crystal	symmetry	case	method	remark	result
europium oxide fluoride	R3̄m	T = 300 K	DFT-r2SCAN	-	wavenumber below which vibrational modes carry 50% of the heat current 63 cm-1; wavenumber below which vibrational modes carry 90% of the heat current 172 cm-1
Ag₅AsSe₄	P1	negative charge carriers (e⁻)	r²SCAN with spin–orbit coupling	The undoped crystal's own electrons and holes change the coefficient by 10 μV/K or more up to 10¹⁸ per cm³ at 900 K, and the second set's often at heavier doping and lower temperature too. Those values hang on the gap, and on giving electrons and holes the same relaxation time. r2SCAN usually makes a gap too narrow. HSE06 gives these bands a gap of 1.52 eV	S (600 K, doping 1e+18 cm⁻³) -571 μV/K; S (600 K, doping 1e+19 cm⁻³) -375 μV/K; S (600 K, doping 1e+20 cm⁻³) -199 μV/K; S (600 K, doping 1e+21 cm⁻³) -88 μV/K